Calculated properties

## reaction Ir(EtCp)(chd)* → Ir(EtCp)* + chd* on Ir(100), chd: 1,3-cyclohexadiene
rev-vdW-DF2 results
remark: a much lower path may exist; DFT didn't follow the whole path
r(Ir···C) of the scissile bond in the transition structure: 2.63 Å
imaginary frequency of the transition state (magnitude, rigid slab): 113 cm⁻¹
net charge on the adsorbate at the saddle point (Bader partitioning): -0.01 e
ZPE difference between transition state and initial state: -0.20 eV